According to r2SCAN meta-GGA, the (01-12) surface plane of Zn3Be14Cu6Sc6 in R-3m has a surface energy of 1.87 J/m2. At the HSE06 hybrid DFT level, Sr4LaBiTe4 in I4/m shows a computed least direct gap of 1.31 eV and a computed band gap with spin-orbit coupling of 0.83 eV.